DFT results

We ran PBEsol+DMFT on chromium cobalt sulfide (CrCo3S4) (#215) and found that its maximum long-time d-shell magnetic moment in the paramagnetic phase is 0.433 Bohr magnetons, its highest instantaneous on-site magnetic moment of the d electrons is 1.928 Bohr magnetons and its quasiparticle mass enhancement is 1.591.

When intermetallic Pd3Mg (#139) is calculated with PBEsol+DMFT, the maximum long-time d-shell magnetic moment in the paramagnetic phase is 0.021 Bohr magnetons, the highest instantaneous on-site magnetic moment of the d electrons is 0.497 Bohr magnetons and the quasiparticle mass enhancement is 1.006.

We ran PBEsol+DMFT on MnRh2WO8 (Cmmm) (-2.4% biaxial strain in the (100) plane) and found that its maximum long-time d-shell magnetic moment in the paramagnetic phase is 2.968 Bohr magnetons and its highest instantaneous on-site magnetic moment of the d electrons is 3.144 Bohr magnetons.

We ran PBEsol+DMFT on MnCo2Ir2ZnGa2 (#99) and found that its maximum long-time d-shell magnetic moment in the paramagnetic phase is 3.455 Bohr magnetons and its highest instantaneous on-site magnetic moment of the d electrons is 3.641 Bohr magnetons.

When Cu2CrGeSe4 (#121) (ε_biax = +1.5% in the (001) plane) is calculated with PBEsol+DMFT, the maximum long-time d-shell magnetic moment in the paramagnetic phase is 4.301 Bohr magnetons and the highest instantaneous on-site magnetic moment of the d electrons is 4.391 Bohr magnetons.

When NbMo2Se4Te2 (P3m1) is calculated with PBEsol+DMFT, the maximum long-time d-shell magnetic moment in the paramagnetic phase is 0.269 Bohr magnetons, the highest instantaneous on-site magnetic moment of the d electrons is 1.777 Bohr magnetons and the quasiparticle mass enhancement is 1.163.

We ran PBEsol+DMFT on intermetallic TiCo5 (#216) ((001) biaxial strain, ε∥ = +2.25%, ε⊥ = 0) and found that its maximum long-time d-shell magnetic moment in the paramagnetic phase is 1.407 Bohr magnetons, its highest instantaneous on-site magnetic moment of the d electrons is 1.793 Bohr magnetons and its quasiparticle mass enhancement is 2.654.

When Cd2Mn2SSe3 (#1) (uniaxially strained by +2.4% along [001]) is calculated with PBEsol+DMFT, the maximum long-time d-shell magnetic moment in the paramagnetic phase is 4.822 Bohr magnetons and the highest instantaneous on-site magnetic moment of the d electrons is 4.841 Bohr magnetons.

When intermetallic BaCaRh4In2 (#10) (ε_biax = +1.2% in the (001) plane) is calculated with PBEsol+DMFT, the maximum long-time d-shell magnetic moment in the paramagnetic phase is 0.117 Bohr magnetons, the highest instantaneous on-site magnetic moment of the d electrons is 1.135 Bohr magnetons and the quasiparticle mass enhancement is 1.209.

We ran PBEsol+DMFT on intermetallic TiTa4Fe5 (#123) and found that its maximum long-time d-shell magnetic moment in the paramagnetic phase is 0.864 Bohr magnetons, its highest instantaneous on-site magnetic moment of the d electrons is 1.843 Bohr magnetons and its quasiparticle mass enhancement is 1.994.

When intermetallic TaCo6Cu (#123) (uniaxially strained by +1% along [001]) is calculated with PBEsol+DMFT, the maximum long-time d-shell magnetic moment in the paramagnetic phase is 0.915 Bohr magnetons, the highest instantaneous on-site magnetic moment of the d electrons is 1.629 Bohr magnetons and the quasiparticle mass enhancement is 2.079.

We ran PBEsol+DMFT on tantalum chromium aluminum carbide (Ta2Cr2AlC3) (#194) (ε_biax = -1% in the (0001) plane) and found that its maximum long-time d-shell magnetic moment in the paramagnetic phase is 0.556 Bohr magnetons, its highest instantaneous on-site magnetic moment of the d electrons is 1.998 Bohr magnetons and its quasiparticle mass enhancement is 1.528.

When intermetallic WPd2Ag (#123) (P = 16 GPa) is calculated with PBEsol+DMFT, the maximum long-time d-shell magnetic moment in the paramagnetic phase is 0.027 Bohr magnetons, the highest instantaneous on-site magnetic moment of the d electrons is 0.769 Bohr magnetons and the quasiparticle mass enhancement is 1.018.

We ran PBEsol+DMFT on CoPd5 (R32) (at 12 GPa) and found that its maximum long-time d-shell magnetic moment in the paramagnetic phase is 1.880 Bohr magnetons and its highest instantaneous on-site magnetic moment of the d electrons is 2.025 Bohr magnetons.

We ran PBEsol+DMFT on Mn4CuC2As (#187) and found that its maximum long-time d-shell magnetic moment in the paramagnetic phase is 2.339 Bohr magnetons and its highest instantaneous on-site magnetic moment of the d electrons is 2.831 Bohr magnetons.

When intermetallic FeGa4Al (#140) (uniaxially strained by +2% along [110]) is calculated with PBEsol+DMFT, the maximum long-time d-shell magnetic moment in the paramagnetic phase is 0.507 Bohr magnetons, the highest instantaneous on-site magnetic moment of the d electrons is 1.729 Bohr magnetons and the quasiparticle mass enhancement is 1.422.

We ran PBEsol+DMFT on niobium monosulfide (NbS) (#187) ((0001) biaxial strain, ε∥ = +2.25%, ε⊥ = 0) and found that its maximum long-time d-shell magnetic moment in the paramagnetic phase is 0.127 Bohr magnetons, its highest instantaneous on-site magnetic moment of the d electrons is 1.727 Bohr magnetons and its quasiparticle mass enhancement is 1.133.

When iron copper silicide (FeCuSi) (#63) (P = 4 GPa) is calculated with PBEsol+DMFT, the maximum long-time d-shell magnetic moment in the paramagnetic phase is 0.761 Bohr magnetons, the highest instantaneous on-site magnetic moment of the d electrons is 1.844 Bohr magnetons and the quasiparticle mass enhancement is 2.053.

When Co3CuAl2 (P3m1) is calculated with PBEsol+DMFT, the maximum long-time d-shell magnetic moment in the paramagnetic phase is 0.552 Bohr magnetons, the highest instantaneous on-site magnetic moment of the d electrons is 1.518 Bohr magnetons and the quasiparticle mass enhancement is 1.841.

We ran PBEsol+DMFT on intermetallic MoRuCo4 (#216) and found that its maximum long-time d-shell magnetic moment in the paramagnetic phase is 0.481 Bohr magnetons, its highest instantaneous on-site magnetic moment of the d electrons is 1.798 Bohr magnetons and its quasiparticle mass enhancement is 1.645.

We ran PBEsol+DMFT on A15 V3Au (#223) (uniaxially strained by -2% along [110]) and found that its maximum long-time d-shell magnetic moment in the paramagnetic phase is 0.539 Bohr magnetons, its highest instantaneous on-site magnetic moment of the d electrons is 1.990 Bohr magnetons and its quasiparticle mass enhancement is 1.520.

We ran PBEsol+DMFT on intermetallic NbAl5 (#155) and found that its maximum long-time d-shell magnetic moment in the paramagnetic phase is 0.083 Bohr magnetons, its highest instantaneous on-site magnetic moment of the d electrons is 1.751 Bohr magnetons and its quasiparticle mass enhancement is 1.062.

We ran PBEsol+DMFT on B2 CoGa (ε_biax = -1.5% in the (111) plane) and found that its maximum long-time d-shell magnetic moment in the paramagnetic phase is 0.196 Bohr magnetons, its highest instantaneous on-site magnetic moment of the d electrons is 1.362 Bohr magnetons and its quasiparticle mass enhancement is 1.471.

When titanium scandium nitride (Ti2ScN) (#194) is calculated with PBEsol+DMFT, the maximum long-time d-shell magnetic moment in the paramagnetic phase is 0.142 Bohr magnetons, the highest instantaneous on-site magnetic moment of the d electrons is 1.560 Bohr magnetons and the quasiparticle mass enhancement is 1.125.

We ran PBEsol+DMFT on chromium molybdenum vanadium nitride (Cr2MoVN4) (#187) (ε_biax = -1.5% in the (0001) plane) and found that its maximum long-time d-shell magnetic moment in the paramagnetic phase is 0.492 Bohr magnetons, its highest instantaneous on-site magnetic moment of the d electrons is 1.927 Bohr magnetons and its quasiparticle mass enhancement is 1.522.

We ran PBEsol+DMFT on MnGe2F6 (#2) and found that its maximum long-time d-shell magnetic moment in the paramagnetic phase is 4.915 Bohr magnetons and its highest instantaneous on-site magnetic moment of the d electrons is 4.924 Bohr magnetons.

We ran PBEsol+DMFT on scandium chromium germanide (ScCr2Ge2) (#139) (ε_biax = -0.5% in the (001) plane) and found that its maximum long-time d-shell magnetic moment in the paramagnetic phase is 2.665 Bohr magnetons and its highest instantaneous on-site magnetic moment of the d electrons is 3.182 Bohr magnetons.

When iron hafnium silicide (FeHf2Si2) (#127) is calculated with PBEsol+DMFT, the maximum long-time d-shell magnetic moment in the paramagnetic phase is 0.509 Bohr magnetons, the highest instantaneous on-site magnetic moment of the d electrons is 1.780 Bohr magnetons and the quasiparticle mass enhancement is 1.592.

We ran PBEsol+DMFT on intermetallic NbMo5 (#164) and found that its maximum long-time d-shell magnetic moment in the paramagnetic phase is 0.058 Bohr magnetons, its highest instantaneous on-site magnetic moment of the d electrons is 1.756 Bohr magnetons and its quasiparticle mass enhancement is 1.097.

We ran PBEsol+DMFT on Sr2MnWO6 (P21/c) (+1.6% biaxial strain in the (100) plane) (remark: not the ground state) and found that its maximum long-time d-shell magnetic moment in the paramagnetic phase is 4.810 Bohr magnetons and its highest instantaneous on-site magnetic moment of the d electrons is 4.830 Bohr magnetons.

We ran PBEsol+DMFT on intermetallic VIrCoGa (#216) and found that its maximum long-time d-shell magnetic moment in the paramagnetic phase is 1.298 Bohr magnetons and its highest instantaneous on-site magnetic moment of the d electrons is 1.836 Bohr magnetons.

We ran PBEsol+DMFT on intermetallic Hf4Mn (#72) (ε_biax = -1% in the (001) plane) and found that its maximum long-time d-shell magnetic moment in the paramagnetic phase is 0.493 Bohr magnetons, its highest instantaneous on-site magnetic moment of the d electrons is 2.009 Bohr magnetons and its quasiparticle mass enhancement is 1.184.